{"formula": "AgY4Ga3", "sg": "P4/mmm", "xc": "r²SCAN", "density [g/cm³]": 6.052, "mean distance to the nearest neighbour [Å]": 3.101, "lattice constant a [Å]": 5.049, "lattice constant c [Å]": 7.241, "mean distance from the Ag site to its 8 nearest neighbours [Å]": 3.118}
{"formula": "BaCaO₆SrW", "sg": "F4̄3m", "xc": "HSE", "density [g/cm³]": 6.234, "mean distance to the nearest neighbour [Å]": 2.157, "lattice constant a [Å]": 8.342, "mean distance from the W site to its 6 nearest neighbours [Å]": 1.914}
{"formula": "Li2Ni4As3P", "sg": "Amm2", "xc": "GGA-PBEsol", "density [g/cm³]": 5.830, "mean distance to the nearest neighbour [Å]": 2.372, "lattice constant a [Å]": 5.557, "lattice constant b [Å]": 5.366, "lattice constant c [Å]": 9.637, "mean distance from P to its 5 nearest neighbours [Å]": 2.220}
{"formula": "Al₃BInSb₅", "sg": "R3m", "xc": "r²SCAN", "density [g/cm³]": 4.774, "mean distance to the nearest neighbour [Å]": 2.580, "lattice constant a [Å]": 4.298, "lattice constant c [Å]": 53.20, "mean distance from the Sb site to its first shell of neighbours [Å]": 2.644}
{"formula": "CsGaTe₂", "sg": "P1̄", "xc": "GGA-PBEsol", "density [g/cm³]": 4.791, "mean distance to the nearest neighbour [Å]": 2.919, "lattice constant a [Å]": 6.824, "lattice constant b [Å]": 7.647, "lattice constant c [Å]": 7.675, "shortest distance from Ga to another atom [Å]": 2.632}
{"formula": "CY", "sg": "Cmcm", "xc": "GGA-PBEsol", "density [g/cm³]": 5.364, "mean distance to the nearest neighbour [Å]": 2.066, "lattice constant a [Å]": 3.346, "lattice constant b [Å]": 12.82, "lattice constant c [Å]": 2.913, "mean distance from the C site to its 2 nearest neighbours [Å]": 1.640}
{"formula": "Cl₈MgZn₃", "sg": "C2", "xc": "GGA-PBEsol", "density [g/cm³]": 2.594, "mean distance to the nearest neighbour [Å]": 2.270, "β of the conventional cell [°]": 90.03, "mean distance from Zn to its 4 nearest neighbours [Å]": 2.265, "mean distance from Mg to its 4 nearest neighbours [Å]": 2.352}
{"formula": "N₃ScZr₂", "sg": "Immm", "xc": "r²SCAN", "density [g/cm³]": 6.312, "mean distance to the nearest neighbour [Å]": 2.265, "lattice constant a [Å]": 3.218, "lattice constant b [Å]": 4.552, "lattice constant c [Å]": 9.676, "mean distance from the Zr site to its 6 nearest neighbours [Å]": 2.282}